DFT results

hydroxylated β-Ga₂O₃(010) (5.8 terminal OH/nm², 5.8 bridging OH/nm²), surface O atom (bonded to 2 Ga, and to Ga of the adsorbate; 1.7 Å below the adsorbate-free surface's top heavy atom; one of 2 alike) beside the adsorbed product of the step O-H* + O-GaEt2* → (O)2GaEt* + C2H6 (earlier: GaEt3 binds at O-H and loses Et as C2H6), adsorbed at an areal density of 0.73/nm² by r2SCAN+rVV10 (remark: the product may have lower forms) → smallest bonded O–Ga distance 1.86 Å, distance from O to its farthest bonded Ga neighbor 1.91 Å, distance from surface O to the bonded Ga atom of the adsorbate 1.96 Å